Calculated properties

compound	symmetry	system	method	remark	E_f [eV per atom]
Fe2KAs2	I4/mmm, no. 139	-	GGA-PBE	-	-0.29
PdTa2Se5	Cmcm	sheet, 1 layer	PET-OMat-S (machine-learned potential)	doubtful: it includes the strain energy of another functional's geometry	-0.71